DFT results

1. Al8Sr14As3 in R-3: r2SCAN meta-GGA number of 3p electrons per aluminum atom in filled states 2.9, occupied Al 3p band centre relative to E_F -2.02 eV, number of 4s electrons per arsenic atom in filled states 1.8, occupied As 4s band centre relative to E_F -10.68 eV, number of 4p electrons per arsenic atom in filled states 4.9, occupied As 4p band centre relative to E_F -2.67 eV
2. AuNiV2 in P4/mmm: r2SCAN meta-GGA stiffness matrix element C11 184 GPa, stiffness matrix element C12 157 GPa, stiffness matrix element C13 129 GPa, stiffness matrix element C33 282 GPa, stiffness matrix element C44 123 GPa, stiffness matrix element C66 147 GPa
3. CuPt4PdFe2 in P4mm: r2SCAN meta-GGA unsigned on-site spin magnetic moment (Fe, w/ SOC) 3.30 μB, unsigned on-site spin magnetic moment (Pd, w/ SOC) 0.14 μB, total spin moment M_spin with spin–orbit coupling (SOC) 7.69 μB per formula unit
4. CaRu4Sn6 in I-42m: r2SCAN meta-GGA EFG V_zz (Ca) 3.40 ×10²¹ V/m², η_Q(Ca) 0.00, Ca NQCC (absolute value) 3.35 MHz, highest pure quadrupole resonance frequency of calcium 0.718 MHz, EFG V_zz (Ru) 5.77 ×10²¹ V/m², η_Q(Ru) 0.38
5. NaCd(CO3)2 in C2/c: HSE06 hybrid DFT highest O on-site moment magnitude within atom-centered spheres 0.13 μB
6. CeNiBi2 in P4/nmm: r2SCAN+rVV10 unsigned on-site spin magnetic moment (Ce, w/ SOC) 0.95 μB
7. Sn2AgLa5 in I4/mmm: r2SCAN meta-GGA average partial charge on lanthanum by Bader partitioning 0.80 e, average partial charge on silver by Bader partitioning -0.84 e, average partial charge on tin by Bader partitioning -1.59 e
8. Zr6C5 in C2/c: r2SCAN meta-GGA imaginary part of the interband dielectric function at 0.5 eV 33, imaginary part of the interband dielectric function at 0.75 eV 26, imaginary part of the interband dielectric function at 1 eV 22, imaginary part of the interband dielectric function at 1.25 eV 15, imaginary part of the interband dielectric function at 1.5 eV 13, imaginary part of the interband dielectric function at 2 eV 14
9. Ir5Rh2Mn in I4/mmm: r2SCAN meta-GGA unscreened Drude plasma frequency ħω_p 5.92 eV, lowest principal unscreened plasma frequency 4.44 eV, quasi-static Q_LSPR (−ε_1/ε_2) at 633 nm 0.57, solar-weighted absorptance of an optically thick sample 23 %, luminous transmittance of a 10 nm thick film 9 %, hyperbolic window width 0.00 eV
10. InNi21B20 in Pm-3m: r2SCAN meta-GGA number of 3d electrons per nickel atom in filled states 8.8, occupied Ni 3d band centre relative to E_F -2.33 eV, number of 5s electrons per indium atom in filled states 1.3, occupied In 5s band centre relative to E_F -6.26 eV, number of 5p electrons per indium atom in filled states 2.1, occupied In 5p band centre relative to E_F -3.43 eV
11. BiZn2Rh5La2 in P4/mbm: r2SCAN meta-GGA mean interband ε″ (800–2500 nm) 27
12. Co2MgY2 in C2/c: r2SCAN meta-GGA ρλ along the worst axis 79.6 ×10⁻¹⁶ Ω m²
13. VNpF6 in Fm-3m: r2SCAN+U number of 2p electrons per fluorine atom in filled states 5.5, centre of gravity of the occupied F 2p states with respect to the top of the valence band -6.24 eV
14. Al6Pd4Ca in P-6m2: r2SCAN meta-GGA average partial charge on calcium by Bader partitioning 1.42 e, average partial charge on palladium by Bader partitioning -2.68 e, average partial charge on aluminum by Bader partitioning 1.55 e
15. WNi2Pd6 in C2/m: r2SCAN meta-GGA formation enthalpy 0.01 eV atom⁻¹
16. InMnCaCl5 in C2/c: r2SCAN+U+rVV10 magnetization M 0.00 μ_B/atom